Within GGA-PBEsol, CaHf(BO3)2 (R-3) (window: 770 1250) is found to have a frequency of the most intense IR-active phonon from 770 to 1250 cm⁻¹ of 1206 cm^-1, an integrated molar absorption coefficient of the strongest IR line from 770 to 1250 cm⁻¹ of 6403 km/mol per formula unit, a volume-normalized sum of IR mode intensities from 770 to 1250 cm⁻¹ of 58.02 km/mol per Å³ and a maximum zone-center phonon frequency without the nonanalytic correction of 1232 cm^-1.
K<sub>2</sub>Ca(CO<sub>3</sub>)<sub>2</sub> (R-3m, rhombohedral) was studied in r²SCAN, where its frequency of the most intense IR-active phonon from 770 to 1250 cm⁻¹ equals 852 cm^-1, its integrated molar absorption coefficient of the strongest IR line from 770 to 1250 cm⁻¹ equals 112 km/mol per formula unit and its volume-normalized sum of IR mode intensities from 770 to 1250 cm⁻¹ equals 0.83 km/mol per Å³.
P<sub>2</sub>TeO<sub>7</sub> (P-1, triclinic) (window: 770 1250) was studied in r²SCAN+rVV10, where its frequency of the most intense IR-active phonon from 770 to 1250 cm⁻¹ equals 954 cm^-1, its integrated molar absorption coefficient of the strongest IR line from 770 to 1250 cm⁻¹ equals 2407 km/mol per formula unit, its volume-normalized sum of IR mode intensities from 770 to 1250 cm⁻¹ equals 63.66 km/mol per Å³, its relative contribution of the most intense infrared peak in the range 770–1250 cm⁻¹ to the total intensity of the whole spectrum equals 22 % and its maximum zone-center phonon frequency without the nonanalytic correction equals 1219 cm^-1.
Within r²SCAN, Al<sub>6</sub>B<sub>19</sub>O<sub>30</sub>N<sub>5</sub> (Cm, monoclinic) is found to have a frequency of the most intense IR-active phonon from 770 to 1250 cm⁻¹ of 921 cm^-1, a relative contribution of the most intense infrared peak in the range 770–1250 cm⁻¹ to the total intensity of the whole spectrum of 7 %, an integrated molar absorption coefficient of the strongest IR line from 770 to 1250 cm⁻¹ of 3998 km/mol per formula unit and a volume-normalized sum of IR mode intensities from 770 to 1250 cm⁻¹ of 104.13 km/mol per Å³.
ScAl(PO4)2 (I-4m2) was studied in r²SCAN, where its frequency of the most intense IR-active phonon from 770 to 1250 cm⁻¹ equals 982 cm^-1, its relative contribution of the most intense infrared peak in the range 770–1250 cm⁻¹ to the total intensity of the whole spectrum equals 33 %, its integrated molar absorption coefficient of the strongest IR line from 770 to 1250 cm⁻¹ equals 3671 km/mol per formula unit and its volume-normalized sum of IR mode intensities from 770 to 1250 cm⁻¹ equals 53.93 km/mol per Å³.
boron phosphate (P2/c, monoclinic) was studied in r²SCAN, where its frequency of the most intense IR-active phonon from 770 to 1250 cm⁻¹ equals 1076 cm^-1, its relative contribution of the most intense infrared peak in the range 770–1250 cm⁻¹ to the total intensity of the whole spectrum equals 14 %, its integrated molar absorption coefficient of the strongest IR line from 770 to 1250 cm⁻¹ equals 884 km/mol per formula unit and its volume-normalized sum of IR mode intensities from 770 to 1250 cm⁻¹ equals 86.02 km/mol per Å³.